Within DD-r²SCAN, Cu_Ti in rutile (TiO2) (spin state with total moment 5 μB for defect charge +2 and 4 μB for defect charge +1, metastable form of the defect at charge +1) (remark: the same atoms are lower as another defect; depends on the cell's size; from an extrapolated curve; such barriers missed their lab check, and real ones can be far lower) is found to have a classical barrier for electron capture at charge state +2 (configuration-coordinate diagram) of 0.99 eV and an electron capture barrier from Marcus theory (initial charge state +2) of 0.85 eV.